Calculated properties

Within transition-state theory on r2SCAN+rVV10, the reaction Si-N + H2S → Si-SH + H-N of one molecule with one Si-N bond in Si44N62H26 supercell representing amorphous SiN:H with 20 at% H (one representative bond, length 1.77 Å, reacting Si center with 1 H and 3 N neighbors, departing N with 3 Si at 106° and 126° relative to the bond) (remark: not checked against measurements; the glass is a bond-switching model; other bonds change too; may be several orders of magnitude too high; the highest of 2 saddles; rough, as the saddle's unstable mode wasn't resolved; a higher saddle may lie on the way; no tunnelling or back reaction) is found to have a log10 rate coefficient (s⁻¹, molecule already at the bond, 25 °C) of -3.0 and a log10 of the rate in s⁻¹, normalized per bond, at the equilibrium gas loading for 1 bar and 25 °C of -36.1.